{"formula": "Mo(C₆H₆)₂ adsorbate on a hydroxylated monoclinic HfO₂(1̄11) surface with terminal and bridging OH coverages of 2.3 and 2.3 per nm², respectively", "case": "non-dissociative adsorption, θ = 0.76 nm⁻²", "xc": "r2SCAN+rVV10", "surface deformation energy [eV]": 0.06, "molecular deformation energy on adsorption [eV]": 0.04, "interaction term of the adsorption energy, with adsorbate and surface in their deformed geometries [eV]": -0.94, "non-local van der Waals contribution to the adsorption energy [eV]": -0.53}